| crystal | symmetry | system | method | remark | result |
|---|---|---|---|---|---|
| Br1 Mn1 O1 | Pmmn, orthorhombic | - | DFT-r2SCAN | doubtful: it includes the strain energy of another functional's geometry | formation enthalpy -1.6 eV atom⁻¹ |
| As1 O6 Sr1 V1 | P312, trigonal | - | PET-MAD-S 1.6 (machine-learned potential) | without LO-TO splitting | highest Γ-point phonon frequency 730 1/cm |
| IrCoAl2 | P4/mmm | - | RPA@PBEsol | doubtful: it includes the strain energy of another functional's geometry | formation enthalpy -0.7 eV atom⁻¹ |
| BaSr3Cd4Bi4S2 | Amm2 | at 3 GPa | optPBE-vdW | doubtful | N(E) within ~0.4 eV of EF 0.349 states/eV per atom |
| CsRb3Cu2Sn2 | Pm | +1% biaxial strain in the (010) plane | DFT-PBEsol | - | N(E) within ~0.2 eV of EF 0.713 states/eV per atom; strain energy 0.553 meV per atom; average in-plane stress (tensile positive) 0.264 GPa |
| MoCu3RuNi3 | Cm | - | SevenNet-0 (machine-learned potential) | - | Voigt–Reuss–Hill shear modulus 48.81 GPa; isotropic Young's modulus in the Voigt–Reuss–Hill (VRH) scheme 135.4 GPa; highest Γ-point phonon frequency of the simulation cell 295.5 1/cm; configurational energy (Pmm2 ordering taken as zero) -7.235 meV per atom; Hill-averaged Poisson ratio 0.387; vL (polycrystal) 5.270 km s⁻¹ |
| As4 Ca1 Cd5 | P-3m1, trigonal | - | BLYP | - | formation enthalpy -0.3 eV atom⁻¹ |
| HfNbSnS6 | R3 | - | rVV10 | - | lowest q = 0 optical phonon frequency ν_opt (minus sign if imaginary) 52.37 1/cm |
| Cd1 Pb3 Se4 | P4/mmm, tetragonal | -1.5% uniaxial strain along [110] | DFT-r2SCAN | - | average volume per atom 28 Å³/atom |
| SiPd2 | I4/mmm | - | DFT-r2SCAN | - | N(E) within ~0.2 eV of EF 0.333 states/eV per atom |
| Cu2 In2 Pd3 | C2/m, monoclinic | - | BEEF-vdW | - | N(E) within ~0.2 eV of EF 0.363 states/eV per atom |
| Ag4 Ca2 Ga1 Zn3 | P-4m2, tetragonal | - | MACE-MPA-0 (machine-learned potential) | - | average volume per atom 21 Å³/atom |